Simulation summary

cubic Na(100) deposited on cubic ZrN(100) by r²SCAN+rVV10 → work of separation 0.557 J/m^2, minimum distance across the interface d_min 2.51 Å, work function difference (Na minus ZrN) 0.534 eV
cubic Ta(110) deposited on orthorhombic LaLuO3(100) by r²SCAN+rVV10 (remark: this method failed a lab check: work of separation) → work of separation 2.09 J/m^2
P-3m1 PtS2(0001) on Fm-3m KCl(100) by r²SCAN+rVV10 → work of separation 0.243 J/m^2, minimum distance across the interface d_min 3.46 Å, interface dipole 0.319 eV
P4/mcc TaTe4(100) on P4/ncc Sr3SiO5(101) by r²SCAN+rVV10 (remark: this method failed a lab check: work of separation) → work of separation 0.755 J/m^2
cubic Ar(100) deposited on cubic MgS(100) by r²SCAN+rVV10 → work of separation 0.174 J/m^2, minimum distance across the interface d_min 3.38 Å, interface dipole -0.447 eV
cubic ScS(100) deposited on tetragonal In(001) by r²SCAN+rVV10 → work of separation 0.892 J/m^2, minimum distance across the interface d_min 3.03 Å, work function difference (ScS minus In) -1.22 eV
cubic Nb3Au(111) deposited on hexagonal Mn5Ge3(0001) by r²SCAN+rVV10 → work of separation 3.76 J/m^2, minimum distance across the interface d_min 2.45 Å, work function difference (Nb3Au minus Mn5Ge3) 0.172 eV
tetragonal SmSF(001) deposited on tetragonal AlInAs2(001) [zincblende (100)] by r²SCAN+rVV10 → work of separation 0.300 J/m^2, minimum distance across the interface d_min 2.94 Å, interface dipole 0.343 eV
cubic Ag(110) deposited on monoclinic BiScO3(010) by r²SCAN+rVV10 (remark: this method failed a lab check: work of separation) → work of separation 0.964 J/m^2
tetragonal In(101) deposited on trigonal TiTe2(0001) by r²SCAN+rVV10 → work of separation 0.552 J/m^2, minimum distance across the interface d_min 3.21 Å, work function difference (In minus TiTe2) -0.997 eV
P63mc CdSe(11-20) on R-3m RbHoO2(10-14) by r²SCAN+rVV10 → work of separation 0.572 J/m^2, minimum distance across the interface d_min 2.19 Å, interface dipole 1.77 eV
cubic Na(100) deposited on rhombohedral NiS(11-20) by r²SCAN+rVV10 → work of separation 1.84 J/m^2, minimum distance across the interface d_min 2.65 Å, work function difference (Na minus NiS) -2.84 eV
tetragonal AgGaSe2(110) deposited on cubic CaF2(111) by r²SCAN+rVV10 → work of separation 0.358 J/m^2, minimum distance across the interface d_min 1.84 Å, interface dipole 1.08 eV
orthorhombic SrZrO3(101) deposited on cubic Ge(100), coincidence cell 3 by r²SCAN+rVV10 → work of separation 1.09 J/m^2, minimum distance across the interface d_min 1.86 Å, interface dipole -1.01 eV
Im-3m Fe(111) on P63/mmc Ru(0001) by r²SCAN+rVV10 → work of separation 4.31 J/m^2, minimum distance across the interface d_min 2.31 Å, work function difference (Fe minus Ru) -1.25 eV
orthorhombic Pd3S(110) deposited on cubic TiC(100) by r²SCAN+rVV10 → work of separation 2.37 J/m^2, minimum distance across the interface d_min 1.99 Å, work function difference (Pd3S minus TiC) 0.325 eV